ordered Mg0.5Hg0.5Se [I-42d], temperature: 300 | HSE06 | lattice thermal conductivity along the c axis at 300 K (BTE, HSE06): 1.32 W/(m·K)
HfN2O3Si2 [Pbam], temperature: 300, grain: 20 | HSE06 | lattice thermal conductivity along the c axis at 300 K (BTE, HSE06): 50.92 W/(m·K)
BO4Pa [I41/amd], temperature: 300 | HSE06 | lattice thermal conductivity along the c axis at 300 K (BTE, HSE06): 14.48 W/(m·K)
Be3V2O8 [R3], temperature: 300 | HSE06 | lattice thermal conductivity along the c axis at 300 K (BTE, HSE06): 12.76 W/(m·K)
PtSe [P42/mmc], temperature: 300 | HSE06 | lattice thermal conductivity along the c axis at 300 K (BTE, HSE06): 43.71 W/(m·K)
BeGe4O9 [P21/m], temperature: 300 | HSE06 | lattice thermal conductivity along the c axis at 300 K (BTE, HSE06): 22.88 W/(m·K)
Mg3O11Ta6 [P-3m1], temperature: 300 | HSE06 | lattice thermal conductivity along the c axis at 300 K (BTE, HSE06): 15.00 W/(m·K)
GeHfO5Sr [C2/c], temperature: 300 | HSE06 | lattice thermal conductivity along the c axis at 300 K (BTE, HSE06): 2.48 W/(m·K)
BeTe [F-43m], temperature: 300 | HSE06 | lattice thermal conductivity along the c axis at 300 K (BTE, HSE06): 87.28 W/(m·K)
ordered SiTe0.5S1.5 [C2], temperature: 300 | HSE06 | lattice thermal conductivity along the c axis at 300 K (BTE, HSE06): 9.75 W/(m·K)
delafossite CuGaO2 [R-3m], temperature: 300 | HSE06 | lattice thermal conductivity along the c axis at 300 K (BTE, HSE06): 44.38 W/(m·K) | HSE06 gain in phonon thermal conductivity at 300 K on removing isotope scattering: 1.7 %
Ga2GeN4Zn [I-4], temperature: 300 | HSE06 | lattice thermal conductivity along the c axis at 300 K (BTE, HSE06): 86.87 W/(m·K)
GaAl3N4 [Pmn21], temperature: 300 | HSE06 | lattice thermal conductivity along the c axis at 300 K (BTE, HSE06): 127.09 W/(m·K)
HfS3 [P21/m], temperature: 300 | HSE06+D3 | lattice thermal conductivity along the c axis at 300 K (BTE, HSE06): 2.34 W/(m·K)
B4S7Sr [Pmn21], temperature: 300 | HSE06 | lattice thermal conductivity along the c axis at 300 K (BTE, HSE06): 5.60 W/(m·K)
MgO3Pt [R3c], temperature: 300 | HSE06 | lattice thermal conductivity along the c axis at 300 K (BTE, HSE06): 48.46 W/(m·K)
Co2O4Zn [Fd-3m], temperature: 300 | HSE06 | lattice thermal conductivity along the c axis at 300 K (BTE, HSE06): 64.51 W/(m·K)
Nb3O6Y [P-62m], temperature: 300 | HSE06 | lattice thermal conductivity along the c axis at 300 K (BTE, HSE06): 16.66 W/(m·K)
wurtzite CSi, temperature: 300 | HSE06 | lattice thermal conductivity along the c axis at 300 K (BTE, HSE06): 481.89 W/(m·K) [measured: CSi (6H, P63mc): thermal conductivity 273 W/(m K) (single crystal, along c, 300 K, semi-insulating)]
Hg2O7Sb2 [C2/c], temperature: 300 | HSE06 | lattice thermal conductivity along the c axis at 300 K (BTE, HSE06): 2.49 W/(m·K)
PSSi [Pbam], temperature: 300 | HSE06 | lattice thermal conductivity along the c axis at 300 K (BTE, HSE06): 29.07 W/(m·K)
Cs6MgTl6Ge6 [R-3], temperature: 300 | HSE06 | lattice thermal conductivity along the c axis at 300 K (BTE, HSE06): 0.21 W/(m·K)
HgNb2O6 [Pbcn], temperature: 300 | HSE06 | lattice thermal conductivity along the c axis at 300 K (BTE, HSE06): 2.74 W/(m·K)
O2RbSc [P63/mmc], temperature: 300 | HSE06 | lattice thermal conductivity along the c axis at 300 K (BTE, HSE06): 6.66 W/(m·K)
ordered Sr0.5Ca0.5S [R-3m], temperature: 300 | HSE06 | lattice thermal conductivity along the c axis at 300 K (BTE, HSE06): 7.06 W/(m·K)
Ag2O3Ti [P63cm], temperature: 300 | HSE06 | lattice thermal conductivity along the c axis at 300 K (BTE, HSE06): 2.24 W/(m·K)
Mg2O8W3 [P63mc], temperature: 300 | HSE06 | lattice thermal conductivity along the c axis at 300 K (BTE, HSE06): 10.40 W/(m·K)
Hf2KN4Y [R-3m], temperature: 300 | HSE06 | lattice thermal conductivity along the c axis at 300 K (BTE, HSE06): 4.26 W/(m·K)
BaGa2La2O8Pb [P21], temperature: 300 | HSE06 | lattice thermal conductivity along the c axis at 300 K (BTE, HSE06): 1.69 W/(m·K)
O6Ta3Y [P-62m], temperature: 300 | HSE06 | lattice thermal conductivity along the c axis at 300 K (BTE, HSE06): 13.87 W/(m·K)
Ge2O6Ti [Cmmm], temperature: 300, grain: 20 | HSE06 | lattice thermal conductivity along the c axis at 300 K (BTE, HSE06): 30.92 W/(m·K)
defect-spinel Al2S3, temperature: 300 | HSE06 | lattice thermal conductivity along the c axis at 300 K (BTE, HSE06): 6.11 W/(m·K)